Simulation summary

Crystal  Symmetry  Case  Theory  Remark  Result
Pd2IrCo3Y8  #6  -  PET-OMat-S (machine-learned potential)  -  volume 22 Å3/atom
MoWS2Se2  -  N_{S} center (next to 2 Mo and 1 W) in a sheet, 1 in 12  HSE12s  doubtful  VBM depth below vacuum 5.5 eV
ZrSe3  #11  Si_{Se} center (site 2 of 3), 1 in 24  rVV10  -  mean density of states in a window of roughly ±0.4 eV centred on EF 0.137 states/eV per atom
RbKZnGe  Amm2  neutral K interstitial, 32-atom cell, from the pure elements  MS0  doubtful: it includes the strain energy of another functional's geometry  E_form 1.7 eV